ScNi6Si6 in P6/mmm
functional: SevenNet-0 (machine-learned potential)
formation energy: -0.59 eV/atom

Au3AgIn5 in I-4m2
functional: vdW-DF3-opt2
remark: doubtful: it includes the strain energy of another functional's geometry
formation energy: -0.17 eV/atom

BeZnSn2As4 in I-4
functional: r²SCAN
formation energy: -0.26 eV/atom

YMoO4 in I41/amd
functional: HSE
remark: doubtful: it includes the strain energy of another functional's geometry
formation energy: -2.65 eV/atom

molybdenum digermanide (MoGe2) in P6222
functional: MS0
remark: doubtful: it includes the strain energy of another functional's geometry
formation energy: -0.18 eV/atom

Zr2Zn3 in P4/mbm
functional: LDA
remark: doubtful: it includes the strain energy of another functional's geometry
formation energy: -0.29 eV/atom

Hf4SiP in P4/mcc
functional: HSE
remark: doubtful: it includes the strain energy of another functional's geometry
formation energy: -0.95 eV/atom

Bi2Te2Se in P21/m
functional: SCAN
remark: doubtful: it includes the strain energy of another functional's geometry
formation energy: -0.13 eV/atom
expt.: Bi2Te2Se (R-3m): formation enthalpy = -112 kJ/mol

FeCoB in Ima2
functional: r²SCAN
formation energy: -0.24 eV/atom

PbBi2Te3Se in Pm
functional: r²SCAN+rVV10
formation energy: -0.36 eV/atom

Cs2CaSe2 in Ibam
functional: LDA
remark: doubtful: it includes the strain energy of another functional's geometry
formation energy: -1.59 eV/atom

Fe3Ru5Co2Ni4 in Amm2
functional: GGA-PBEsol
remark: doubtful
formation energy: 0.10 eV/atom

Ba4SrAu2O8 in I4/mmm
functional: SevenNet-l3i5+D3(BJ) (machine-learned potential)
formation energy: -1.96 eV/atom

LiGaSi in F-43m
functional: TM
remark: doubtful: it includes the strain energy of another functional's geometry
formation energy: -0.17 eV/atom

NaTi2TaO6 in R-3
functional: N12
formation energy: -2.60 eV/atom

Sc3Cu7Zn2 in R-3m
functional: r²SCAN+D3(BJ)
remark: doubtful: it includes the strain energy of another functional's geometry
formation energy: -0.24 eV/atom

rammelsbergite (NiAs2) in Pnnm
functional: PET-OMat-S (machine-learned potential)
formation energy: -0.26 eV/atom

Ta3Nb4CN6 in I4mm
functional: vdW-DF3-opt2
formation energy: -1.12 eV/atom

La3Ni3Ge2 in Cmcm
functional: optB88-vdW
remark: doubtful: it includes the strain energy of another functional's geometry
formation energy: -0.54 eV/atom

SrGaTaO5 in C2/c
functional: SevenNet-0 (machine-learned potential)
formation energy: -2.74 eV/atom

FeCo2Ni in P4mm
functional: BEEF-vdW
remark: doubtful: it includes the strain energy of another functional's geometry
formation energy: 0.01 eV/atom

InGaSSe in R3m
functional: rVV10
formation energy: -0.57 eV/atom

Sr2CaAu2 in P4/mbm
functional: r²SCAN
remark: doubtful: it includes the strain energy of another functional's geometry
formation energy: -0.70 eV/atom

Ta3NbPt8 in Immm
functional: HSE
remark: doubtful: it includes the strain energy of another functional's geometry
formation energy: -0.92 eV/atom